Crystal & Symmetry & Functional & Remark & Total magnetic moment per atom [Bohr magnetons per atom] \\
\hline
ZrCu2As2 & P-3m1 & r2SCAN meta-GGA & - & 0.0 \\
Ag$_{7}$Pt$_{2}$ & P$\bar{3}$m1, #164 & r2SCAN+rVV10 & - & 0.0 \\
Ca$_{2}$Rh$_{2}$Sm & C2/m, #12 & DFT (PBEsol) & 4f moments left out & 0.0 \\
BrO$_{3}$Re & Pmn2$_{1}$, #31 & r2SCAN+rVV10 & - & 0.0 \\
Ag$_{2}$Cl$_{6}$Hf & P$\bar{3}$1m, #162 & r2SCAN+rVV10 & - & 0.0 \\
BBeO$_{3}$Rb & P$\bar{6}$, #174 & r2SCAN meta-GGA & - & 0.0 \\
O$_{9}$P$_{3}$TlZn & P$\bar{6}$c2, #188 & r2SCAN meta-GGA & - & 0.0 \\
Au$_{2}$ScSn & Fm$\bar{3}$m, #225 & r2SCAN meta-GGA & - & 0.0 \\